{"compound": "MnFe3Ni2", "space_group": "C2/m", "method": "GGA-PBEsol", "remark": "doubtful", "mean atomic volume [Å³ per atom]": 10.6}
{"compound": "Mo₄Ni₃", "space_group": "#65", "system": "substitutional iron on the molybdenum site (15-fold site), 1 in 16", "method": "GGA-PBEsol", "substitutional energy [eV]": 0.40}